Calculated properties

MACE-MPA-0 (machine-learned potential) gives Zr$_7$HfC$_4$O [R3m] a volume of 15.7 Å³ per atom.
LDA predicts that CBr$_2$Se$_4$ [Pna2$_1$] (under uniaxial strain of +1.5% in the [010] direction) has a calculated smallest direct gap of 1.537 eV.
PBEsol predicts that Cr3SnN [Pm-3m] has a formation energy of -0.24 eV per atom.
HSEsol gives AlB$_3$N$_2$As$_2$ [Pmm2] a calculated smallest direct gap of 0.443 eV.
EAM (force field) gives Pt$_3$Co$_7$Fe$_2$ [Cm] a volume of 11.9 Å³ per atom.
PET-MAD-S 1.6 (machine-learned potential) gives LiIn3Sb2Te2 [P-4m2] an elastic constant C44 of 19.24 GPa, a Poisson's ratio (Hill average) of 0.290, a longitudinal speed of sound in a polycrystal of 3.205 km/s, a transverse speed of sound in a polycrystal of 1.744 km/s and an elastic Debye temperature of 178.7 K.
r2SCAN predicts that Sc$_5$AsBi$_4$ [Immm] has a density of 7.300 g/cm³, a mean distance to the nearest neighbour of 2.910 Å, a lattice constant a of 4.144 Å, a lattice constant b of 5.931 Å, a lattice constant c of 21.02 Å and a mean distance from the As site to its 6 nearest neighbours of 2.846 Å.
r2SCAN+rVV10 predicts that InB$_2$As$_3$ [P6$_3$/m] has a density of 4.727 g/cm³, a mean distance to the nearest neighbour of 2.056 Å, a lattice constant a of 6.377 Å, a lattice constant c of 7.206 Å and a mean distance from the As site to its 2 nearest neighbours of 1.971 Å.